First-principles data

According to r2SCAN meta-GGA, monoclinic Ca₂PtSn [P2₁/m] has a ΔE_f of -0.8 eV atom⁻¹.
According to r²SCAN+U, Li2NiRh2O6 [C2/m] has a ΔE_f of -1.4 eV atom⁻¹.
At the r2SCAN meta-GGA level, monoclinic Yb₆Cl₁₃ [C2/c] shows a ΔE_f of -2.7 eV atom⁻¹.
According to r²SCAN+rVV10, trigonal KTmMgBr₆ [P3̄1c] has a ΔE_f of -2.0 eV atom⁻¹.